When O interstitial near the o-Hf0.5Zr0.5O2(100)/a-SiO2 interface (located 1.3 Å inside the amorphous SiO2 layer from interface 1, coordinated by 1 O + 1 Si at charge 0 and by 1 Hf + 1 Si at charge -2) is calculated with TASK (remark: one site in one model; shallow levels aren't counted), the q_stable at EF = E_VBM of orthorhombic Hf0.5Zr0.5O2 is 0.00 e and the favored charge state at EF = EC of orthorhombic Hf0.5Zr0.5O2 is -2 e.